Computed values

formula & symmetry & functional & equilibrium volume at 300 K (r2SCAN + phonons) [Å³/atom] \\
\hline
barium zirconium oxide (Ba$_{4}$Zr$_{3}$O$_{10}$) & I4/mmm & r²SCAN, at 300 K with vibrations & 15.88 \\